First-principles data

We ran DFT-r2SCAN on the (100) facet of GaAl2As3 (#119) (d_slab = 10.0 Å) and found that its CBM depth below vacuum is 4.4 eV.

When a (110)-oriented slab of Si2N2O (thickness ~9 Å, As replacing the outermost N atoms) is calculated with DFT-PBEsol, the CBM depth below vacuum is 4.6 eV.

When a sheet of γ-GaSe (R3m) (3 layers) is calculated with PBE0@PBE, the CBM depth below vacuum is 3.4 eV. Measurements on GaSe (phase not stated) find an electron affinity of 3.35 eV.

When the (10-11) facet of In2S3 (#167) (d_slab = 8.2 Å) is calculated with PW91, the CBM depth below vacuum is 5.3 eV.